Relaxed structures from a DFT study of Sb on Si's site next to a vacancy of Si in Si (Fd-3m)

They can include metastable forms and reference structures, such as a clean host or a free molecule. Learned potentials proposed many of the starting structures, and made any amorphous part.

A periodic cell (SbSi254, net moment 3 μB), relaxed in HSE06:
255
Lattice="-10.8781 10.8781 10.8781 10.8781 -10.8781 10.8781 10.8781 10.8781 -10.8781" pbc="T T T"
Si 9.518 9.518 -9.519
Si 10.878 8.159 -8.159
Si 9.519 6.8 -6.798
Si 9.512 12.239 -6.803
Si 5.438 5.447 -5.43
Si 10.879 5.44 -5.437
Si 8.156 8.159 -5.44
Si 5.437 10.879 -5.439
Si 10.869 10.877 -5.446
Si 4.079 4.082 -4.076
Si 9.52 4.082 -4.075
Si 6.8 6.804 -4.073
Si 12.239 6.8 -4.076
Si 4.078 9.519 -4.079
Si 9.514 9.519 -4.082
Si 6.797 12.239 -4.08
Si 5.44 2.721 -2.718
Si 10.88 2.722 -2.716
Si 2.719 5.441 -2.717
Si 8.161 5.442 -2.716
Si 13.598 5.437 -2.721
Si 5.438 8.162 -2.716
Si 10.876 8.16 -2.721
Si 2.718 10.88 -2.72
Si 8.157 10.88 -2.72
Si 5.437 13.601 -2.723
Si 4.08 1.358 -1.36
Si 9.519 1.361 -1.358
Si 14.958 1.36 -1.358
Si 1.364 4.074 -1.361
Si 6.8 4.08 -1.358
Si 12.24 4.083 -1.356
Si 4.08 6.8 -1.358
Si 9.522 6.801 -1.356
Si 1.36 9.518 -1.36
Si 6.799 9.52 -1.358
Si 4.079 12.239 -1.361
Si 4.077 17.677 -1.361
Si 5.439 0 0
Si 10.878 0.001 0.002
Si 16.317 0 0
Si 2.722 2.717 0
Si 8.161 2.723 0.002
Si 13.598 2.721 0.002
Si 0.007 5.43 0.001
Si 5.44 5.44 0.001
Si 10.89 5.451 0.004
Si 2.719 8.159 0.001
Si 8.159 8.16 0.002
Si 0 10.876 0.003
Si 5.438 10.878 0
Si 2.718 13.598 -0.001
Si 2.716 19.034 -0.001
Si 9.518 -1.359 1.36
Si 14.955 -1.359 1.362
Si 1.36 1.358 1.359
Si 6.8 1.361 1.36
Si 12.237 1.361 1.362
Si 17.675 1.36 1.358
Si -1.358 4.076 1.359
Si 4.08 4.079 1.36
Si 9.524 4.085 1.361
Si 14.958 4.082 1.359
Si 1.36 6.798 1.36
Si 6.8 6.799 1.361
Si 12.263 6.824 1.355
Si -1.362 9.517 1.361
Si 4.08 9.517 1.362
Si 9.521 9.52 1.358
Si 1.36 12.238 1.36
Si 6.799 12.237 1.358
Si 4.078 14.957 1.359
Si 1.355 17.672 1.359
Si 5.438 -2.719 2.72
Si 10.878 -2.719 2.72
Si 16.316 -2.719 2.719
Si 2.719 -0.001 2.719
Si 8.158 0.002 2.721
Si 13.594 0.001 2.723
Si 19.033 0 2.716
Si 0.001 2.717 2.72
Si 5.44 2.72 2.72
Si 10.878 2.723 2.722
Si 16.315 2.721 2.718
Si -2.719 5.437 2.719
Si 2.72 5.439 2.72
Si 8.161 5.44 2.722
Si 13.602 5.448 2.715
Si -0.001 8.158 2.72
Si 5.44 8.156 2.723
Si 10.887 8.163 2.715
Si -2.704 10.878 2.742
Si 2.719 10.877 2.719
Si 8.159 10.877 2.718
Si 0.001 13.598 2.721
Si 5.438 13.595 2.716
Si -2.72 16.319 2.721
Si 2.719 16.317 2.719
Si 4.079 -4.08 4.079
Si 9.519 -4.08 4.078
Si 14.957 -4.078 4.08
Si 1.359 -1.36 4.079
Si 6.798 -1.36 4.079
Si 12.233 -1.359 4.084
Si 17.675 -1.359 4.078
Si 4.079 1.36 4.079
Si 9.517 1.361 4.083
Si 14.955 1.361 4.08
Si 1.359 4.081 4.078
Si 6.799 4.078 4.082
Si 12.241 4.086 4.076
Si -1.363 6.8 4.078
Si 4.08 6.794 4.084
Si 9.525 6.802 4.076
Si 1.36 9.518 4.08
Si 6.8 9.517 4.08
Si -1.347 12.242 4.092
Si 4.08 12.236 4.078
Si -4.076 14.971 4.093
Si 1.361 14.959 4.08
Si 6.8 14.952 4.075
Si 2.719 -2.72 5.439
Si 8.158 -2.721 5.438
Si 13.597 -2.719 5.439
Si 5.436 -0.003 5.439
Si 10.869 -0.001 5.447
Si -2.724 2.722 5.437
Si 2.717 2.72 5.438
Si 8.156 2.717 5.445
Si 13.595 2.722 5.438
Si -0.002 5.44 5.438
Si 5.438 5.431 5.447
Si 10.879 5.44 5.438
Si -2.719 8.16 5.441
Si 2.72 8.159 5.439
Si 8.161 8.156 5.438
Si -5.438 10.88 5.438
Si 0.007 10.877 5.448
Si 5.44 10.877 5.439
Si -2.718 13.6 5.444
Si 2.719 13.595 5.438
Si 5.438 16.308 5.432
Si 6.802 -4.093 6.786
Si 12.239 -4.08 6.798
Si 4.078 -1.361 6.8
Si 9.506 -1.363 6.811
Si 1.346 1.364 6.786
Si 6.792 1.354 6.804
Si 12.234 1.361 6.8
Si -1.364 4.082 6.797
Si 4.076 4.068 6.811
Si 9.518 4.079 6.799
Si 14.956 4.085 6.793
Si -4.083 6.801 6.795
Si 1.359 6.8 6.797
Si 6.8 6.796 6.8
Si 12.241 6.802 6.792
Si -6.798 9.52 6.796
Si -1.358 9.519 6.802
Si 4.08 9.518 6.799
Si 9.524 9.518 6.793
Si -4.079 12.239 6.8
Si 1.364 12.239 6.805
Si 6.8 12.236 6.798
Si 4.08 14.954 6.797
Si 5.438 -2.742 8.142
Si 2.697 0 8.142
Si 8.161 -5.444 8.156
Si 10.879 -2.721 8.159
Si 8.139 -0.001 8.178
Si -0.005 2.722 8.156
Si 5.437 2.701 8.177
Si 10.872 2.717 8.161
Si -2.724 5.442 8.156
Si 2.717 5.441 8.159
Si 8.156 5.434 8.161
Si 13.595 5.44 8.156
Si -5.441 8.16 8.158
Si 0.001 8.159 8.161
Si 5.44 8.158 8.158
Si 10.879 8.156 8.156
Si -8.158 10.877 8.157
Si -2.719 10.88 8.16
Si 2.722 10.878 8.162
Si 8.162 10.877 8.155
Si 5.44 13.596 8.158
Si 6.799 -6.8 9.518
Si 4.08 -4.078 9.52
Si 9.531 -4.093 9.515
Si 1.361 -1.359 9.52
Si 6.803 -1.416 9.514
Si -1.361 1.361 9.518
Si 4.023 1.365 9.514
Si 9.513 1.354 9.525
Si -4.081 4.08 9.517
Si 1.346 4.093 9.515
Si 6.792 4.075 9.524
Si 12.235 4.078 9.517
Si -1.366 6.804 9.517
Si 4.079 6.8 9.518
Si 9.517 6.796 9.517
Si -4.081 9.52 9.518
Si 1.36 9.52 9.52
Si 6.8 9.518 9.517
Si 12.237 9.517 9.517
Si 8.159 -8.16 10.877
Si 5.441 -5.438 10.876
Si 2.737 -2.702 10.86
Si 8.175 -2.742 10.879
Si 0.001 0.002 10.876
Si -2.721 2.721 10.877
Si 2.697 2.737 10.879
Si 8.139 2.701 10.88
Si -5.441 5.44 10.877
Si -0.009 5.447 10.879
Si 5.436 5.44 10.881
Si 10.87 5.431 10.879
Si -2.723 8.162 10.879
Si 2.719 8.159 10.879
Si 8.159 8.158 10.877
Si -10.878 10.877 10.877
Sb 5.118 -0.32 11.199
Si 6.797 -4.078 12.237
Si 1.361 1.359 12.237
Si -1.364 4.082 12.237
Si 4.078 4.078 12.239
Si 9.506 4.068 12.241
Si -4.082 6.8 12.237
Si 1.359 6.8 12.238
Si 6.799 6.8 12.238
Si -6.801 9.517 12.237
Si 6.803 1.365 12.294
Si 5.457 -2.702 13.58
Si 2.737 0.018 13.58
Si -0.003 2.721 13.597
Si 5.438 2.737 13.62
Si -2.722 5.441 13.598
Si 2.719 5.439 13.598
Si 4.084 -4.054 14.932
Si 1.385 -1.355 14.932
Si 6.795 -6.795 14.955
Si 6.797 -1.359 14.956
Si -1.356 1.356 14.955
Si 4.08 1.359 14.956
Si 1.361 4.076 14.956
Si 5.435 -5.427 16.305
Si 2.724 -2.715 16.308
Si 0.012 -0.004 16.305
Si -2.717 2.716 16.315
Si 2.72 2.721 16.319
Si 0.001 5.438 16.316
Si 1.362 1.356 17.673
Si -1.358 4.075 17.675
Si 0.002 2.716 19.034
Si -1.359 1.358 20.395

A periodic cell (SbSi254, net moment 1 μB), relaxed in HSE06:
255
Lattice="-10.8781 10.8781 10.8781 10.8781 -10.8781 10.8781 10.8781 10.8781 -10.8781" pbc="T T T"
Si 9.518 9.518 -9.517
Si 10.874 8.156 -8.154
Si 9.517 6.792 -6.789
Si 6.804 9.517 -6.795
Si 12.235 9.514 -6.791
Si 9.516 12.237 -6.799
Si 10.887 5.45 -5.416
Si 8.164 8.156 -5.428
Si 10.871 10.876 -5.437
Si 9.519 4.082 -4.075
Si 6.795 6.79 -4.082
Si 9.525 9.52 -4.059
Si 6.786 12.241 -4.092
Si 14.953 4.154 -4.003
Si 12.246 6.818 -4.044
Si 10.887 2.74 -2.708
Si 16.317 2.739 -2.705
Si 8.159 5.441 -2.717
Si 5.433 8.15 -2.727
Si 10.894 8.173 -2.679
Si 2.724 10.877 -2.725
Si 8.134 10.878 -2.732
Si 5.436 13.602 -2.723
Si 2.722 16.323 -2.725
Si 13.616 5.562 -2.595
Si 9.517 1.367 -1.365
Si 14.96 1.371 -1.351
Si 6.795 4.073 -1.37
Si 4.075 6.769 -1.388
Si 9.513 6.806 -1.352
Si 1.371 9.512 -1.366
Si 6.784 9.515 -1.364
Si 4.078 12.241 -1.362
Si 9.467 12.258 -1.38
Si 1.369 14.965 -1.361
Si 12.245 4.112 -1.34
Si 10.874 0.003 -0.002
Si 16.322 0.004 0
Si 2.724 2.707 -0.007
Si 8.159 2.724 -0.002
Si 13.6 2.735 0.007
Si 0.021 5.423 -0.007
Si 5.433 5.428 -0.009
Si 10.879 5.463 0.013
Si 2.726 8.144 -0.013
Si 8.141 8.158 0
Si 0.021 10.878 0.001
Si 5.432 10.879 -0.001
Si 10.805 10.904 -0.026
Si 2.724 13.604 0.001
Si 8.134 13.61 0
Si 0.016 16.332 0
Si 4.087 -1.36 1.361
Si 9.518 -1.361 1.36
Si 14.965 -1.361 1.36
Si 1.363 1.352 1.358
Si 6.801 1.359 1.359
Si 12.236 1.366 1.355
Si 17.679 1.366 1.358
Si -1.347 4.075 1.357
Si 4.077 4.07 1.356
Si 9.517 4.089 1.363
Si 14.954 4.1 1.368
Si 1.369 6.792 1.356
Si 6.783 6.794 1.356
Si 12.209 6.837 1.403
Si -1.338 9.52 1.359
Si 4.075 9.519 1.359
Si 9.494 9.516 1.362
Si 1.371 12.244 1.366
Si 6.784 12.242 1.363
Si -1.333 14.974 1.364
Si 4.078 14.966 1.364
Si 1.369 17.689 1.363
Si 5.444 -2.722 2.724
Si 10.874 -2.725 2.723
Si 16.323 -2.724 2.723
Si 2.718 -0.01 2.723
Si 8.159 -0.002 2.721
Si 13.6 0.003 2.709
Si 19.035 0.001 2.718
Si 0.006 2.713 2.721
Si 5.43 2.707 2.72
Si 10.877 2.724 2.717
Si 16.318 2.729 2.715
Si -2.699 5.441 2.722
Si 2.723 5.432 2.72
Si 8.13 5.424 2.719
Si 13.585 5.454 2.725
Si 0.017 8.159 2.72
Si 5.432 8.159 2.719
Si -2.681 10.882 2.733
Si 2.726 10.891 2.735
Si 8.141 10.878 2.72
Si 0.016 13.607 2.73
Si 5.433 13.605 2.728
Si -2.723 16.303 2.724
Si 2.723 16.328 2.728
Si 10.797 8.124 2.754
Si 12.209 9.475 4.041
Si 4.081 -4.072 4.092
Si 6.802 -1.363 4.085
Si 12.247 -1.363 4.068
Si 4.075 1.349 4.085
Si 9.522 1.359 4.076
Si 14.956 1.365 4.069
Si 1.365 4.073 4.082
Si 6.783 4.066 4.081
Si 12.233 4.084 4.08
Si -1.342 6.799 4.08
Si 4.077 6.798 4.08
Si 9.459 6.773 4.105
Si -4.057 9.511 4.069
Si 1.369 9.522 4.086
Si 6.784 9.523 4.085
Si -1.333 12.242 4.095
Si 9.513 12.23 4.073
Si 4.075 12.267 4.109
Si 1.368 14.973 4.097
Si 13.601 -2.728 5.429
Si 5.439 -0.005 5.447
Si 10.894 0 5.425
Si 16.31 0 5.429
Si -2.723 2.723 5.434
Si 2.719 2.712 5.446
Si 8.161 2.719 5.435
Si 13.601 2.725 5.433
Si 0.009 5.436 5.442
Si 5.434 5.439 5.44
Si 10.867 5.437 5.441
Si -2.699 8.156 5.438
Si 2.723 8.158 5.446
Si 13.585 8.153 5.424
Si 10.879 10.865 5.415
Si -2.716 13.593 5.438
Si 5.438 -5.432 5.455
Si 2.722 -2.713 5.457
Si 8.155 -2.724 5.453
Si 8.131 8.159 5.454
Si 0.021 10.886 5.455
Si 5.433 10.887 5.45
Si 2.727 13.646 5.489
Si 6.785 -4.076 6.823
Si 12.246 -4.097 6.784
Si 4.079 -1.352 6.822
Si 9.545 -1.364 6.783
Si 14.956 -1.364 6.79
Si 1.348 1.358 6.802
Si 6.808 1.358 6.794
Si 12.247 1.361 6.791
Si -1.364 4.083 6.795
Si 4.08 4.079 6.8
Si 9.518 4.076 6.802
Si 14.959 4.085 6.793
Si -4.076 6.806 6.79
Si 1.365 6.796 6.805
Si 6.783 6.798 6.812
Si 12.233 6.798 6.794
Si -1.347 9.521 6.803
Si 4.077 9.522 6.809
Si 9.517 9.515 6.789
Si -4.093 12.225 6.77
Si 6.795 12.249 6.806
Si 1.37 12.254 6.818
Si 13.605 -5.489 8.111
Si 10.894 -2.73 8.15
Si 8.207 0.019 8.133
Si -5.439 8.163 8.149
Si -2.723 10.88 8.145
Si -5.439 13.584 8.139
Si 8.162 -5.438 8.163
Si 5.429 -2.707 8.201
Si 2.702 0.004 8.172
Si -0.014 2.721 8.157
Si 5.457 2.727 8.151
Si 10.896 2.726 8.152
Si -2.723 5.444 8.155
Si 2.719 5.432 8.166
Si 8.161 5.443 8.159
Si 0.006 8.157 8.165
Si 5.43 8.158 8.172
Si 10.877 8.161 8.154
Si 2.724 10.885 8.172
Si 8.159 10.88 8.155
Si 9.517 -9.513 9.511
Si 6.785 -6.77 9.532
Si 12.248 -6.818 9.503
Si 9.545 -4.094 9.514
Si 6.898 -1.386 9.459
Si 4.061 1.397 9.482
Si 9.552 1.365 9.514
Si -4.092 4.092 9.515
Si 1.348 4.076 9.52
Si 6.808 4.085 9.52
Si -6.8 6.809 9.514
Si -1.362 6.799 9.519
Si 4.075 6.793 9.529
Si 9.522 6.803 9.519
Si -4.077 9.52 9.512
Si 1.363 9.52 9.526
Si 6.801 9.519 9.519
Si -6.796 12.229 9.507
Si 1.358 -1.325 9.588
Si 4.05 -3.87 9.738
Si 10.874 -10.876 10.875
Si 8.156 -8.145 10.876
Si 5.428 -5.394 10.903
Si 8.197 -2.733 10.875
Si 2.702 2.706 10.874
Si 8.207 2.745 10.86
Si -5.446 5.45 10.878
Si -0.007 5.437 10.88
Si 5.439 5.431 10.884
Si -8.156 8.169 10.876
Si -2.721 8.16 10.877
Si 2.718 8.156 10.888
Si 8.159 8.157 10.88
Si -5.434 10.878 10.874
Sb 5.305 -0.211 11.091
Si 2.679 -2.406 11.244
Si 6.821 -4.069 12.246
Si 1.358 1.29 12.203
Si -1.353 4.059 12.236
Si 4.079 4.057 12.23
Si -4.074 6.795 12.239
Si 1.357 6.791 12.243
Si 6.802 6.793 12.241
Si 6.899 1.42 12.264
Si 2.679 -0.366 13.284
Si 5.468 -2.728 13.606
Si 0.016 2.679 13.584
Si 5.429 2.678 13.586
Si -2.714 5.428 13.6
Si 2.722 5.422 13.591
Si 4.05 1.14 14.748
Si 4.081 -4.067 14.945
Si 1.368 4.044 14.938
Si 6.802 -6.79 14.951
Si -4.083 4.082 14.967
Si 6.785 4.055 14.955
Si -1.361 6.789 14.964
Si 4.081 6.786 14.95
Si 2.738 2.595 16.194
Si 5.442 -5.432 16.31
Si 5.428 -0.025 16.272
Si -2.719 2.717 16.316
Si 0.009 5.416 16.307
Si 5.438 5.423 16.31
Si 1.367 1.34 17.644
Si 4.075 4.003 17.603
Si 4.075 -1.368 17.657
Si -1.36 4.075 17.675
Si 2.722 -0.007 19.022
Si 0.009 2.708 19.016
Si 1.358 -1.355 20.391

A periodic cell (SbSi254, charge -1), relaxed in r2SCAN:
255
Lattice="-10.8885 10.8885 10.8885 10.8885 -10.8885 10.8885 10.8885 10.8885 -10.8885" pbc="T T T"
Si 10.88 8.165 -8.166
Si 12.242 9.527 -6.805
Si 9.514 12.259 -6.812
Si 8.152 8.164 -5.452
Si 10.872 10.892 -5.455
Si 10.889 5.446 -5.439
Si 9.527 4.085 -4.079
Si 6.798 6.798 -4.087
Si 12.246 6.813 -4.076
Si 9.51 9.528 -4.094
Si 6.799 12.257 -4.089
Si 4.085 14.981 -4.082
Si 14.964 4.135 -4.038
Si 5.442 2.721 -2.718
Si 10.897 2.737 -2.713
Si 16.333 2.753 -2.707
Si 8.163 5.446 -2.72
Si 5.44 8.162 -2.727
Si 10.871 8.171 -2.737
Si 8.157 10.892 -2.728
Si 5.441 13.614 -2.722
Si 2.723 16.328 -2.709
Si 13.621 5.535 -2.65
Si 9.533 1.369 -1.355
Si 14.974 1.378 -1.354
Si 6.801 4.085 -1.359
Si 12.254 4.112 -1.354
Si 4.078 6.785 -1.381
Si 9.524 6.808 -1.363
Si 6.8 9.526 -1.365
Si 12.219 9.515 -1.363
Si 4.082 12.249 -1.361
Si 9.513 12.252 -1.361
Si 1.366 14.969 -1.352
Si 5.445 -0.001 0.002
Si 10.894 0.005 0.006
Si 16.337 0.008 -0.005
Si 21.764 0.009 0.001
Si 2.717 2.719 -0.001
Si 8.166 2.725 0.003
Si 13.615 2.747 0.006
Si 5.439 5.445 0
Si 10.89 5.462 0.009
Si 2.722 8.157 -0.01
Si 8.162 8.168 0
Si 0.006 10.883 0.002
Si 5.442 10.888 -0.001
Si 10.876 10.889 -0.014
Si 2.723 13.606 0.007
Si 8.162 13.61 0.001
Si 0.007 16.34 0.003
Si 12.243 6.852 1.35
Si 4.085 -1.361 1.364
Si 9.534 -1.364 1.363
Si 20.407 -1.358 1.362
Si 1.341 1.376 1.363
Si 6.805 1.36 1.362
Si 12.256 1.374 1.36
Si 17.687 1.378 1.358
Si 4.078 4.082 1.36
Si 9.526 4.092 1.359
Si 14.961 4.125 1.371
Si 1.357 6.806 1.358
Si 6.799 6.809 1.36
Si -1.364 9.534 1.364
Si 4.079 9.528 1.359
Si 9.528 9.521 1.363
Si 1.363 12.246 1.368
Si 6.803 12.246 1.364
Si -1.348 14.978 1.363
Si 4.084 14.972 1.366
Si 1.364 17.7 1.364
Si 2.709 0.004 2.72
Si 8.171 0 2.722
Si 13.62 0.007 2.713
Si 19.043 0.008 2.717
Si 5.437 2.717 2.721
Si 10.894 2.737 2.72
Si 16.326 2.747 2.716
Si -0.031 2.751 2.718
Si 2.718 5.447 2.721
Si 8.153 5.439 2.721
Si 13.604 5.496 2.727
Si 10.856 8.136 2.741
Si -0.002 8.17 2.722
Si 5.441 8.173 2.723
Si 2.724 10.892 2.734
Si 8.167 10.882 2.721
Si 0.005 13.61 2.73
Si 5.444 13.608 2.726
Si 2.723 16.336 2.726
Si -2.711 10.884 2.753
Si 12.288 9.471 4.043
Si 4.086 -4.082 4.087
Si 6.811 -1.366 4.082
Si 12.263 -1.363 4.069
Si 17.684 -1.36 4.076
Si 4.077 1.357 4.081
Si 9.536 1.366 4.075
Si 14.973 1.374 4.077
Si 1.354 4.087 4.081
Si 6.796 4.08 4.079
Si 12.255 4.107 4.078
Si -1.368 6.813 4.085
Si 4.079 6.811 4.08
Si 9.498 6.793 4.096
Si -4.082 9.515 4.111
Si 1.361 9.527 4.09
Si 6.8 9.535 4.09
Si -1.349 12.249 4.099
Si 4.08 12.265 4.103
Si 1.363 14.976 4.09
Si -1.369 17.688 4.084
Si 2.721 -2.719 5.446
Si 8.167 -2.732 5.447
Si 13.609 -2.731 5.44
Si 5.442 -0.006 5.439
Si 10.907 0.001 5.425
Si 16.327 0.005 5.438
Si -2.732 2.737 5.435
Si 2.714 2.722 5.439
Si 8.17 2.725 5.434
Si 13.612 2.737 5.438
Si -0.006 5.447 5.443
Si 5.441 5.451 5.437
Si 10.881 5.445 5.451
Si 13.59 8.136 5.475
Si -2.708 8.171 5.46
Si 2.721 8.165 5.453
Si 8.154 8.167 5.454
Si -5.43 10.888 5.455
Si 0.011 10.892 5.46
Si 5.443 10.898 5.456
Si -2.722 13.607 5.453
Si 2.726 13.639 5.475
Si 6.792 -4.085 6.812
Si 12.247 -4.101 6.797
Si 4.079 -1.355 6.809
Si 9.553 -1.365 6.78
Si 14.97 -1.364 6.799
Si 1.345 1.361 6.793
Si 6.812 1.362 6.785
Si 12.258 1.366 6.796
Si -1.366 4.086 6.805
Si 4.081 4.09 6.792
Si 9.526 4.081 6.807
Si -4.082 6.809 6.808
Si 1.36 6.799 6.813
Si 6.797 6.806 6.812
Si 12.236 6.794 6.834
Si -1.351 9.528 6.821
Si 4.082 9.531 6.814
Si 9.543 9.528 6.79
Si -4.084 12.251 6.818
Si 1.367 12.259 6.819
Si 6.806 12.266 6.813
Si 13.613 -5.481 8.134
Si 8.209 0.018 8.124
Si 5.455 2.732 8.139
Si 8.162 -5.44 8.17
Si 5.426 -2.724 8.181
Si 10.886 -2.732 8.165
Si 2.69 -0.005 8.156
Si 13.611 -0.001 8.161
Si -0.009 2.72 8.166
Si 10.899 2.725 8.163
Si -2.725 5.447 8.169
Si 2.719 5.43 8.175
Si 8.164 5.444 8.168
Si -5.444 8.169 8.169
Si 0.007 8.165 8.179
Si 5.438 8.164 8.176
Si 10.878 8.167 8.178
Si -8.166 10.882 8.164
Si -2.716 10.892 8.175
Si 2.727 10.896 8.178
Si 8.174 10.893 8.158
Si 6.895 -1.39 9.436
Si 9.519 -9.511 9.525
Si 12.247 -6.815 9.519
Si 9.521 -4.085 9.54
Si 12.251 -1.366 9.521
Si 4.054 1.401 9.457
Si 9.548 1.362 9.521
Si -4.086 4.086 9.531
Si 1.359 4.062 9.54
Si 6.807 4.079 9.526
Si -6.805 6.81 9.533
Si -1.358 6.799 9.534
Si 4.08 6.795 9.535
Si 9.52 6.806 9.536
Si -4.08 9.526 9.532
Si 1.368 9.528 9.537
Si 6.809 9.531 9.523
Si -6.809 12.245 9.528
Si 6.776 -6.75 9.555
Si 4.019 -3.914 9.671
Si 8.15 -8.136 10.886
Si 5.41 -5.354 10.92
Si 10.887 -5.448 10.884
Si 8.152 -2.723 10.904
Si 2.71 2.674 10.897
Si 8.195 2.733 10.877
Si -5.445 5.445 10.892
Si 0.001 5.43 10.892
Si 5.438 5.426 10.894
Si -8.168 8.173 10.891
Si -2.718 8.163 10.893
Si 2.723 8.16 10.896
Si 8.157 8.164 10.895
Si 2.687 -2.444 11.11
Sb 5.28 -0.221 11.053
Si 4.085 4.042 12.247
Si 4.089 9.528 12.243
Si 9.482 -6.753 12.256
Si 6.661 -3.913 12.311
Si 1.501 1.156 12.261
Si 6.877 1.401 12.277
Si -1.313 4.023 12.254
Si -4.064 6.786 12.254
Si 1.365 6.79 12.254
Si 6.798 6.795 12.253
Si 2.963 -0.535 13.369
Si 8.093 -5.353 13.599
Si 5.221 -2.444 13.643
Si 0.09 2.613 13.577
Si 5.435 2.674 13.621
Si -2.691 5.408 13.608
Si 2.727 5.415 13.605
Si 8.158 5.429 13.613
Si -5.435 8.157 13.61
Si 0.004 8.157 13.612
Si 5.437 8.16 13.61
Si 4.073 1.155 14.831
Si 6.798 -6.777 14.966
Si 4.094 -4.037 14.978
Si -1.338 1.343 14.96
Si 1.377 4.028 14.954
Si -4.076 4.074 14.974
Si 6.792 4.061 14.973
Si -1.354 6.788 14.973
Si 4.079 6.789 14.967
Si 2.755 2.612 16.241
Si 5.435 -5.426 16.331
Si 0.036 -0.027 16.295
Si -2.706 2.711 16.325
Si -5.441 5.44 16.334
Si 0.014 5.411 16.318
Si 5.44 5.429 16.331
Si 4.078 4.022 17.644
Si 4.081 -1.368 17.691
Si 1.372 1.343 17.669
Si -1.362 4.08 17.694
Si 0.007 2.711 19.037
Si 1.354 -1.354 20.42
